Simulation summary

r2SCAN run on B substituting for Si at the Σ5 (310)[001] symmetric tilt grain boundary in diamond-cubic Si, substituting for Si 1.0 Å from the boundary plane, charge -1, one solute atom per 0.94 nm² (remark: not checked against measurements; no finite-size charge correction) finished: segregation energy from a substitutional site in bulk Si (negative if bound) = -0.01 eV